Crystal, Space group, Case, Method, Remark, Result
trigonal ordered Sn0.5Ge0.5Se2, P-3m1, "+2% biaxial strain in (0001), no Poisson relaxation", r²SCAN+D3(BJ), -, average nearest-neighbor distance ⟨dNN⟩ 2.662 angstrom; shortest bond length from Se to its first coordination sphere 2.620 angstrom; longest Se bond length in the first coordination shell 2.703 angstrom
monoclinic ordered Ta0.5Nb0.5P2, Cm, "+3.6% uniaxial deformation along [100], cell otherwise fixed", GGA-PBEsol, -, average nearest-neighbor distance ⟨dNN⟩ 2.480 angstrom; shortest bond length from Nb to its first coordination sphere 2.570 angstrom; longest Nb bond length in the first coordination shell 3.246 angstrom
orthorhombic barium aluminum arsenide (Ba3AlAs3), Cmce, "+0.75% shear, axes [010] and [001]", GGA-PBE, -, average nearest-neighbor distance ⟨dNN⟩ 2.882 angstrom; shortest bond length from As to its first coordination sphere 2.534 angstrom; longest As bond length in the first coordination shell 2.548 angstrom
KBiHf2O6, Amm2, "+4.5% biaxial strain in the (001) plane, other dimensions held", GGA-PBE, -, average nearest-neighbor distance ⟨dNN⟩ 2.174 angstrom; shortest bond length from K to its first coordination sphere 2.932 angstrom; longest K bond length in the first coordination shell 3.695 angstrom
cubic Tl2TeCl6, Fm-3m, "+1.5% biaxial strain in (001), no Poisson relaxation", LDA, -, average nearest-neighbor distance ⟨dNN⟩ 2.723 angstrom; shortest bond length from Te to its first coordination sphere 2.509 angstrom; longest Te bond length in the first coordination shell 2.515 angstrom
SbI3, -, sheet, GGA-PBE, -, average nearest-neighbor distance ⟨dNN⟩ 3.059 angstrom; distance between the outermost atomic planes 3.579 angstrom; lattice parameter along the a axis 7.661 angstrom; mean Sb-site bond distance (CN = 6) 3.059 angstrom
monoclinic platinum boride (Pt4B3), C2/c, using the Ni4B3 cell parameters, LDA, -, average nearest-neighbor distance ⟨dNN⟩ 1.915 angstrom; mean Pt-site bond distance (CN = 5) 2.081 angstrom
rhombohedral ordered Mg0.4Cd0.2Zn0.4O, R3m, "+2.25% biaxial strain in (10-10), no Poisson relaxation", GGA-PBE, -, average nearest-neighbor distance ⟨dNN⟩ 2.039 angstrom; shortest bond length from Cd to its first coordination sphere 2.199 angstrom; longest Cd bond length in the first coordination shell 2.280 angstrom
tetragonal Ba3O2Se, I4/mmm, using the Ba3O2S cell parameters, GGA-PBEsol, -, average nearest-neighbor distance ⟨dNN⟩ 2.701 angstrom; mean Se-site bond distance (CN = 6) 3.017 angstrom
monoclinic ordered In0.5Al1.5O3, Cm, using the InGa3O6 cell parameters, GGA-PBEsol, -, average nearest-neighbor distance ⟨dNN⟩ 1.881 angstrom; mean first-shell distance at the Al site 1.912 angstrom
monoclinic Nb3Ta3As2P4, Cm, "-3% biaxial strain in (001), no Poisson relaxation", GGA-PBE, -, average nearest-neighbor distance ⟨dNN⟩ 2.500 angstrom; shortest bond length from P to its first coordination sphere 2.473 angstrom; longest P bond length in the first coordination shell 2.529 angstrom
monoclinic ordered W0.5Mo0.5S2, Pm, "+2.4% biaxial strain in (001), no Poisson relaxation", PBE+D3(BJ), -, average nearest-neighbor distance ⟨dNN⟩ 2.419 angstrom; shortest bond length from W to its first coordination sphere 2.393 angstrom; longest W bond length in the first coordination shell 2.822 angstrom
monoclinic barium gallium arsenide (BaGa2As2), P21/c, "-4.5% biaxial strain in (010), no Poisson relaxation", GGA-PBEsol, -, average nearest-neighbor distance ⟨dNN⟩ 2.604 angstrom; shortest bond length from As to its first coordination sphere 2.452 angstrom; longest As bond length in the first coordination shell 2.545 angstrom
monoclinic barium lead titanium oxide (BaPbTi2O6), Pm, "-1.5% biaxial strain in (001), no Poisson relaxation", GGA-PBEsol, -, average nearest-neighbor distance ⟨dNN⟩ 2.032 angstrom; shortest bond length from Pb to its first coordination sphere 2.499 angstrom; longest Pb bond length in the first coordination shell 2.633 angstrom
monoclinic Y2GeO5, C2/c, "+2.4% biaxial strain in (100), no Poisson relaxation", GGA-PBEsol, -, average nearest-neighbor distance ⟨dNN⟩ 1.934 angstrom; shortest bond length from Y to its first coordination sphere 2.213 angstrom; longest Y bond length in the first coordination shell 2.786 angstrom
orthorhombic intermetallic AuIn4, Ccce, "+3% shear, axes [001] and [010]", r²SCAN, -, average nearest-neighbor distance ⟨dNN⟩ 2.859 angstrom; shortest bond length from Au to its first coordination sphere 2.858 angstrom; longest Au bond length in the first coordination shell 2.863 angstrom
cubic intermetallic Ru3Rh, Pm-3m, "+3% biaxial strain in (110), no Poisson relaxation", GGA-PBEsol, -, average nearest-neighbor distance ⟨dNN⟩ 2.665 angstrom; shortest bond length from Ru to its first coordination sphere 2.665 angstrom; longest Ru bond length in the first coordination shell 2.745 angstrom
trigonal ordered WS1.75Se0.25, P3m1, "+3.6% shear, axes [1-100] and [0001]", PBE+D3(BJ), -, average nearest-neighbor distance ⟨dNN⟩ 2.417 angstrom; shortest bond length from S to its first coordination sphere 2.401 angstrom; longest S bond length in the first coordination shell 2.413 angstrom
tetragonal intermetallic Ta2Rh, I4/mcm, using the Zr2Rh cell parameters, r²SCAN, -, average nearest-neighbor distance ⟨dNN⟩ 2.821 angstrom; mean Ta-site bond distance (CN = 15) 3.241 angstrom
Al3NSb2, I-4m2, on the lattice of Al3NAs2, GGA-PBE, -, average nearest-neighbor distance ⟨dNN⟩ 2.217 angstrom; mean Sb-site bond distance (CN = 4) 2.520 angstrom
hexagonal intermetallic Co5Pd3, P-6m2, "+1% uniaxial deformation along [0001], cell otherwise fixed", GGA-PBE, -, average nearest-neighbor distance ⟨dNN⟩ 2.536 angstrom; shortest bond length from Co to its first coordination sphere 2.470 angstrom; longest Co bond length in the first coordination shell 2.639 angstrom
rhombohedral GeSb2P2I2, R3m, using the SnSb2P2I2 cell parameters, GGA-PBE, -, average nearest-neighbor distance ⟨dNN⟩ 2.855 angstrom; mean Ge-site bond distance (CN = 3) 2.506 angstrom
tungsten chromium oxide (WCrO6), -, "sheet, using the WMoO6 cell parameters", GGA-PBEsol, doubtful, average nearest-neighbor distance ⟨dNN⟩ 1.721 angstrom; distance between the outermost atomic planes 5.948 angstrom; mean Cr-site bond distance (CN = 5) 1.841 angstrom
monoclinic GeCN2O, P21, "+1.5% shear, axes [100] and [010]", GGA-PBEsol, -, average nearest-neighbor distance ⟨dNN⟩ 1.511 angstrom; shortest bond length from N to its first coordination sphere 1.443 angstrom; longest N bond length in the first coordination shell 1.474 angstrom
molybdenum sulfide (MoS2), -, sheet, GGA-PBEsol, -, average nearest-neighbor distance ⟨dNN⟩ 2.391 angstrom; distance between the outermost atomic planes 3.119 angstrom; lattice parameter along the a axis 3.140 angstrom; mean S-site bond distance (CN = 3) 2.391 angstrom
tetragonal ordered Hf0.75Zr0.25O2, P-42m, "+2% uniaxial deformation along [001], cell otherwise fixed", GGA-PBEsol, -, average nearest-neighbor distance ⟨dNN⟩ 2.045 angstrom; shortest bond length from Hf to its first coordination sphere 2.037 angstrom; longest Hf bond length in the first coordination shell 2.048 angstrom
GaBCO, -, sheet, GGA-PBEsol, -, average nearest-neighbor distance ⟨dNN⟩ 1.753 angstrom; distance between the outermost atomic planes 2.961 angstrom; lattice parameter along the a axis 2.858 angstrom; mean Ga-site bond distance (CN = 4) 1.895 angstrom
InScSe2Te, -, sheet, GGA-PBEsol, -, average nearest-neighbor distance ⟨dNN⟩ 2.743 angstrom; distance between the outermost atomic planes 6.524 angstrom; lattice parameter along the a axis 3.949 angstrom; mean In-site bond distance (CN = 6) 2.797 angstrom
Sn3S5Se, -, sheet, GGA-PBEsol, -, average nearest-neighbor distance ⟨dNN⟩ 2.582 angstrom; distance between the outermost atomic planes 3.125 angstrom; lattice parameter along the a axis 3.673 angstrom; lattice constant b 19.07 angstrom; mean Sn-site bond distance (CN = 6) 2.593 angstrom
tetragonal intermetallic MnFeNi6, P4/mmm, "+1.5% biaxial strain in (100), no Poisson relaxation", GGA-PBE, -, average nearest-neighbor distance ⟨dNN⟩ 2.517 angstrom; shortest bond length from Mn to its first coordination sphere 2.535 angstrom; longest Mn bond length in the first coordination shell 2.575 angstrom
monoclinic Zr4Hf2C3N3, Cm, using the Hf2Ti4C3N3 cell parameters, r²SCAN, -, average nearest-neighbor distance ⟨dNN⟩ 2.183 angstrom; mean Zr-site bond distance (CN = 6) 2.205 angstrom
orthorhombic NaOH, -, "+4.5% biaxial strain in (001), no Poisson relaxation", r²SCAN, -, average nearest-neighbor distance ⟨dNN⟩ 1.404 angstrom; longest Na bond length in the first coordination shell 3.039 angstrom